First-principles data

Within r2SCAN meta-GGA, Sc₃AsS₂ (P3̄m1) is found to have a bulk modulus B of 99 GPa.
Ba2CaS3 (Immm) was studied in r2SCAN+rVV10, where its bulk modulus B equals 50 GPa.
Ca2PdAu6 (P-3m1) was studied in r2SCAN meta-GGA, where its bulk modulus B equals 103 GPa.
Within r2SCAN meta-GGA, HfZr₂Pd₄Sb₄ (I4̄2m) is found to have a bulk modulus B of 112 GPa.
Within r2SCAN meta-GGA, Mg3TeO6 (R-3) is found to have a bulk modulus B of 137 GPa.
Y5Sc5Sn6 (Amm2) was studied in r2SCAN meta-GGA, where its bulk modulus B equals 71 GPa.
ScHfRuIr (F4̄3m) was studied in r2SCAN meta-GGA, where its bulk modulus B equals 195 GPa.
Within r2SCAN meta-GGA, VCrMn2 (P4/mmm) is found to have a bulk modulus B of 96 GPa.
Within r2SCAN meta-GGA, Ca2La2Co (P4/mmm) is found to have a bulk modulus B of 30 GPa.
Y₂ScMg₈ (C2/m) was studied in r2SCAN meta-GGA, where its bulk modulus B equals 42 GPa.
Within r2SCAN meta-GGA, Y2Ni15Zn2 (R-3m) is found to have a bulk modulus B of 168 GPa.
Within r2SCAN+rVV10, SrZr4Se8 (R-3m) is found to have a bulk modulus B of 39 GPa.
BaPd₃Ag₂ (P6/mmm) was studied in r2SCAN meta-GGA, where its bulk modulus B equals 92 GPa.
delafossite TlYbSe₂ was studied in r2SCAN+rVV10, where its bulk modulus B equals 44 GPa.
Within r2SCAN+U, MgCrTi(PO4)3 (R3c) is found to have a bulk modulus B of 142 GPa.
CaLaZn2Si2 (P-3m1) was studied in r2SCAN meta-GGA, where its bulk modulus B equals 68 GPa.